Computed values

DD-PBE0 on HSE06 geometries gives a Ge dopant on a N site in hexagonal gallium(III) nitride (charge +2, spin 3/2, about C3v symmetry, nucleus: Ga with 4 N at 1.92 to 1.96 Å, 5.0 Å from the atom with the most spin, mean of 6 alike) (remark: the sign means little, as η is near 1) a C_Q(⁶⁹Ga) of -11.3 MHz.